Simulation summary

Task: estimate the MACE-MPA-0 (machine-learned potential) result for Gd$_{3}$ScO (Pm-3m, no. 221) (remark: not the ground state).
Answer: cell volume per atom 23.8 Å³ per atom

Task: estimate the GGA-PBEsol result for Z-phase TaCrN (P4/nmm) (-0.75% biaxial strain in the (001) plane).
Answer: mean density of states in a window of roughly ±0.2 eV centred on E$_{F}$ 0.341 states/eV per atom, elastic strain energy 2.983 meV/atom and half-trace of the in-plane stress tensor (compression negative) -6.329 GPa

Task: estimate the PBEsol+D3(BJ)-ATM result for MgHfIrGa (F-43m).
Answer: lowest Γ-point phonon frequency excluding acoustic modes (imaginary reported as negative) 147.1 1/cm and double refraction (n$_{e}$ − n$_{o}$) 0.000

Task: estimate the SCAN+rVV10 result for AlPbP (R3m, no. 160).
Answer: cell volume per atom 25.3 Å³ per atom

Q: What does GGA-PBEsol give for ScAuS$_{2}$ (R-3m, no. 166)?
A: The computed band-gap energy is 0.89 eV.

Q: What does optB88-vdW give for In$_{4}$LiI$_{5}$ (R-3m, no. 166) (remark: doubtful: it includes the strain energy of another functional's geometry)?
A: The formation energy is -0.90 eV per atom.

Q: What does GGA-PBEsol give for ordered Cs$_{1.5}$Na$_{1.5}$P (R-3m, no. 166)?
A: The lowest Γ-point phonon frequency excluding acoustic modes (imaginary reported as negative) is 17.68 1/cm.

Task: estimate the r2SCAN meta-GGA result for HfIn$_{3}$N$_{4}$ (Pm-3m, no. 221) (-0.8% biaxial strain in the (110) plane).
Answer: cell volume per atom 12.7 Å³ per atom